According to PBEsol, Si: silicon with 1 B and 1 Sb added, and 4 Si removed, structure bb3c08 has an energy from the start of -1.36 eV.
At the PBEsol level, MoS2: monolayer MoS2 with 2 C and 1 O added, and 2 S removed, structure b1006f shows an energy from the start of -0.64 eV.
At the PBEsol level, AlN: AlN with 1 O and 2 Si added, and 2 Al removed, in charge state −2, structure 2a1ff3 shows an energy from the start of -0.42 eV.
At the PBEsol level, HfO2: polar orthorhombic HfO2 with 1 Si, 1 Y and 1 H added, and 2 Hf removed, structure 398786 shows an energy from the start of -0.09 eV.
According to PBEsol, Ge: germanium with 1 B, 1 Sn and 2 H added, and 3 Ge removed, in charge state −1, structure 7bca14 has an energy from the start of 0.01 eV.
At the PBEsol level, InP: InP with 1 Mg, 1 P and 1 Zn added, and 2 In removed, in charge state −1, structure 3b5b6f shows an energy from the start of -0.36 eV.
According to PBEsol, SiC: 4H-SiC with 2 N added and 3 C removed, in charge state +2, structure d5e3aa has an energy from the start of -0.18 eV.
According to PBEsol, Al2O3: α-Al2O3 with 1 C and 1 N added, and 1 Al and 2 O removed, structure b8d946 has an energy from the start of -1.02 eV.
According to PBEsol, ZrO2: monoclinic ZrO2 with 2 Al and 1 O added, and 2 Zr removed, in charge state −1, structure b271d2 has an energy from the start of -0.45 eV.
At the PBEsol level, Ru: the Ru(0001) surface with 1 Cu, 1 O and 1 H added, structure 2a8e36 shows an energy from the start of -0.86 eV.
At the r²SCAN level, SiO2: α-quartz with 1 B, 2 O and 1 H added, structure b17130 shows an energy from the start of -0.24 eV.